Computed values

monoclinic calcium lanthanum carbide CaLa2C6 in P2_1/c | r²SCAN | formation energy: -0.3 eV/atom
cubic magnesium iridium sulfide MgIr2S4 in Fd-3m | r²SCAN | formation energy: -0.8 eV/atom
TiTaN2 in P63/mmc | GGA-PBEsol | formation energy: -1.6 eV/atom
Cu2GaAlSe4 in P2221 | r²SCAN | formation energy: -0.7 eV/atom
rhombohedral Cd2Sn2GeTe3Se2 in R3m | r²SCAN | formation energy: -0.4 eV/atom
CeTa3S6 in P-62m | r²SCAN | formation energy: -1.6 eV/atom
Ba6Zn2Ga in Fmmm | optB86b-vdW | formation energy: -0.2 eV/atom
orthorhombic cesium silver aluminum oxide Cs3AgAl4O8 in Cmcm | r²SCAN | formation energy: -2.6 eV/atom
orthorhombic AgCuB2Se4 in P222_1 | r²SCAN | formation energy: -0.1 eV/atom
rhombohedral cesium titanium vanadium oxide CsTi2V3O12 in R-3c | r²SCAN+U | formation energy: -2.7 eV/atom
rhombohedral Na2LiC16Te in R-3m | r²SCAN | formation energy: -0.2 eV/atom
triclinic mercury cadmium iodide HgCdI4 in P-1 | r²SCAN | formation energy: -0.5 eV/atom
orthorhombic potassium magnesium bismuth selenide KMg2BiSe in Cmcm | r²SCAN+rVV10 | formation energy: -0.9 eV/atom
tetragonal lithium silver indium telluride LiAgIn2Te4 in I-4 | r²SCAN+rVV10 | formation energy: -0.5 eV/atom
Ti2PoO6 in Pbcn | HSE | formation energy: -2.4 eV/atom
trigonal Rb2TlBi3 intermetallic in P-3m1 | r²SCAN+rVV10 | formation energy: -0.3 eV/atom